First-principles data

We ran LC-ωPBE+SOC on Li2CaPbBr6 [R3] and found that its softest optical mode frequency at q = 0 (negative if unstable) is 51.43 1/cm.
We ran DFT-PBEsol on Cu6Te3Se [R3] and found that its softest optical mode frequency at q = 0 (negative if unstable) is 47.50 1/cm.
We ran DFT-PBEsol on Sc2InAl2N5 [C2/m] (+2% biaxial strain in the (001) plane) and found that its softest optical mode frequency at q = 0 (negative if unstable) is 76.29 1/cm, its average electronic part of the relative permittivity is 7.981 and its zero-frequency electronic refractive index (directional average) is 2.825.
We ran rVV10 on NbMoSe3Te [P3m1] and found that its softest optical mode frequency at q = 0 (negative if unstable) is 21.35 1/cm.
We ran DFT-HSE06 on Cu2NiSiO4 [P2/m] (-1.6% uniaxial strain along [001]) and found that its softest optical mode frequency at q = 0 (negative if unstable) is 106.9 1/cm.
We ran DFT-PBEsol on Nb6RuAu [Pm-3] and found that its softest optical mode frequency at q = 0 (negative if unstable) is 99.30 1/cm, its dimensionless electron–phonon coupling λel-ph is 0.423 and its electron mean free path at 300 K is 3.724 nm.
We ran DFT-HSE06 on LuMo5 [P4/mmm] (+1% uniaxial strain along [100], other dimensions held) and found that its softest optical mode frequency at q = 0 (negative if unstable) is 55.24 1/cm.
When SnTaNbO6 [Cm] is calculated with DFT-PBEsol, the softest optical mode frequency at q = 0 (negative if unstable) is -66.60 1/cm, the average electronic part of the relative permittivity is 5.507 and the zero-frequency electronic refractive index (directional average) is 2.347.
We ran DFT-PBEsol on Rb2Zn2AsSb [P-6m2] and found that its softest optical mode frequency at q = 0 (negative if unstable) is 38.07 1/cm.
When Hf4IrAu [P4/mmm] (+1% uniaxial strain along [001]) is calculated with DFT-r2SCAN, the softest optical mode frequency at q = 0 (negative if unstable) is 63.40 1/cm.
When CuZnHgBS4 [I-4] is calculated with DFT (LDA), the softest optical mode frequency at q = 0 (negative if unstable) is 50.38 1/cm.
When In4PSb3 [Amm2] is calculated with DFT-PBEsol, the softest optical mode frequency at q = 0 (negative if unstable) is 27.50 1/cm, the isotropic average of the lattice thermal conductivity tensor at 300 K is 7.438 W/(m K) and the orientation-averaged phonon thermal conductivity at 300 K for isotopically pure material is 7.463 W/(m K).
When CaRhNiSi2 [I-4m2] (+2.4% uniaxial strain along [110], other dimensions held) is calculated with DFT-HSE06, the softest optical mode frequency at q = 0 (negative if unstable) is 167.3 1/cm.
When K4TeSe [P4/mmm] (on the lattice of Rb4TeSe) is calculated with PET-OMAD-S (machine-learned potential), the softest optical mode frequency at q = 0 (negative if unstable) is 55.42 1/cm.
We ran DFT-r2SCAN on NaBrF2 [P63/mmc] (-1% uniaxial strain along [0001]) and found that its softest optical mode frequency at q = 0 (negative if unstable) is -44.61 1/cm, its average electronic part of the relative permittivity is 2.365, its zero-frequency electronic refractive index (directional average) is 1.538 and its Δn (ne − no) is 0.266.
When WVO4 [Imm2] is calculated with DFT-r2SCAN (remark: doubtful), the softest optical mode frequency at q = 0 (negative if unstable) is -31.79 1/cm.
When Al4NSb3 [I-42m] (+4.5% uniaxial strain along [110], other dimensions held) is calculated with MACE-MPA-0 (machine-learned potential), the softest optical mode frequency at q = 0 (negative if unstable) is 69.90 1/cm.
When MgCdZn2Te4 [P3m1] is calculated with PET-OMat-S+D3(BJ) (machine-learned potential), the softest optical mode frequency at q = 0 (negative if unstable) is 25.37 1/cm, the isotropic average of the lattice thermal conductivity tensor at 300 K is 4.259 W/(m K), the κL (⊥ c, 300 K) is 4.734 W/(m K), the κph ∥ c at 300 K is 3.309 W/(m K) and the orientation-averaged phonon thermal conductivity at 300 K for isotopically pure material is 4.361 W/(m K).
We ran PET-MAD-S 1.6 (machine-learned potential) on Ga2AlPAs2 [I-4m2] and found that its softest optical mode frequency at q = 0 (negative if unstable) is 85.40 1/cm.
When RbK2TlBr4 [P2/m] (on the lattice of RbK2TlCl4) is calculated with DFT-PBEsol, the softest optical mode frequency at q = 0 (negative if unstable) is 18.84 1/cm, the average electronic part of the relative permittivity is 3.358 and the zero-frequency electronic refractive index (directional average) is 1.832.
When PdS6F2 [C2/m] is calculated with r²SCAN+rVV10, the softest optical mode frequency at q = 0 (negative if unstable) is 61.32 1/cm.
When Bi4SeTe5 [R-3m] is calculated with r²SCAN+rVV10, the softest optical mode frequency at q = 0 (negative if unstable) is 15.13 1/cm.
When Sc2Ag3 [I4/mmm] is calculated with DFT-PBEsol, the softest optical mode frequency at q = 0 (negative if unstable) is 92.66 1/cm.
We ran DFT-PBEsol on Sc2TiC2 [C2/c] and found that its softest optical mode frequency at q = 0 (negative if unstable) is 139.4 1/cm.